| formula | symmetry | system | theory | C_Q(¹¹B) [MHz] | spin-up minus spin-down electron count in the atom's Voronoi cell [electrons] | s-orbital spin population in the atom's PAW sphere [electrons] | local p-channel spin population (PAW-sphere projection) [electrons] |
|---|---|---|---|---|---|---|---|
| BN | F-43m | Zn on B's site, charge +1, spin 1, about C3v symmetry, nucleus: B with 4 N at 1.56 to 1.57 Å, 2.78 Å from the atom with the most spin, mean of 6 alike | HSE06 | -0.12 | -0.002 | -0.001 | -0.002 |